Calculated properties

At the PET-OMat-S (machine-learned potential) level, Ba4N2ClI (R-3m, no. 166) shows a lowest optical phonon at the zone centre (negative if imaginary) of 26.69 cm⁻¹.
At the DFT (PBEsol) level, In3Al2SbAs4 (R3m, no. 160) shows a lowest optical phonon at the zone centre (negative if imaginary) of 27.25 cm⁻¹, a mean lattice thermal conductivity at 300 K of 7.521 W/(m K), a lattice thermal conductivity across the c axis at 300 K of 9.447 W/(m K) and a mean lattice thermal conductivity at 300 K with a single isotope of each element of 7.529 W/(m K).
According to DFT (PBEsol), Y3PdZn2 (P-3m1, no. 164) has a lowest optical phonon at the zone centre (negative if imaginary) of 58.74 cm⁻¹.
At the MACE-MPA-0 (machine-learned potential) level, RbTl2NbSe4 (I-42m, no. 121) (under 2 GPa) shows a lowest optical phonon at the zone centre (negative if imaginary) of 27.28 cm⁻¹.
According to DFT (PBEsol), MgCu2GeTeSe3 (Cm, no. 8) has a lowest optical phonon at the zone centre (negative if imaginary) of 47.87 cm⁻¹.
At the DFT (PBEsol) level, MgYZr2C (P4/mmm) shows a lowest optical phonon at the zone centre (negative if imaginary) of 135.4 cm⁻¹, a resistivity from phonons at 300 K (in the basal plane) of 58.01 μΩ cm, a resistivity from phonons at 300 K (along c) of 38.24 μΩ cm, an electron-phonon coupling constant λ of 0.510 and an electrons' mean free path at 300 K of 3.840 nm.
At the DFT (PBEsol) level, In5AlAs6 (P3m1, no. 156) (uniaxially strained by -1.5% along [1-100]) shows a lowest optical phonon at the zone centre (negative if imaginary) of 27.55 cm⁻¹.
According to GFN1-xTB (tight binding), ordered InP0.8Sb0.2 (I-4, no. 82) has a lowest optical phonon at the zone centre (negative if imaginary) of 41.69 cm⁻¹.
At the PET-OMAD-S (machine-learned potential) level, WAlO4 (Cmmm, no. 65) shows a lowest optical phonon at the zone centre (negative if imaginary) of 193.7 cm⁻¹.
According to DFT (r2SCAN), In5Sb3S3 (Pmm2) (on the lattice of In5Sb3Se3) has a lowest optical phonon at the zone centre (negative if imaginary) of 29.63 cm⁻¹.
According to DFT (PBEsol), ordered Mg0.875Hg0.125O (Cmmm, no. 65) has a lowest optical phonon at the zone centre (negative if imaginary) of 89.99 cm⁻¹, a mean electronic relative permittivity of 3.997, a mean lattice thermal conductivity at 300 K of 5.947 W/(m K), a mean lattice thermal conductivity at 300 K with a single isotope of each element of 6.042 W/(m K) and a long-wavelength refractive index (mean over directions) of 1.999.
At the HISS level, Ba2SeH2 (I4/mmm) (+1% biaxial strain in the (100) plane, other dimensions held) shows a lowest optical phonon at the zone centre (negative if imaginary) of 70.96 cm⁻¹.
At the hybrid DFT (HSE06) level, LaZnAsN (R3m) shows a lowest optical phonon at the zone centre (negative if imaginary) of 82.35 cm⁻¹.
According to DFT (r2SCAN), CrB-type nickel monoboride (uniaxially strained by -1.5% along [010]) has a lowest optical phonon at the zone centre (negative if imaginary) of 209.5 cm⁻¹.
According to EAM (force field), W2Co3Al (Cmmm, no. 65) has a lowest optical phonon at the zone centre (negative if imaginary) of 39.06 cm⁻¹.
According to PET-OMat-S (machine-learned potential), tristrontium dibismuthide (Sr3Bi2) (R-3, no. 148) has a lowest optical phonon at the zone centre (negative if imaginary) of 45.79 cm⁻¹.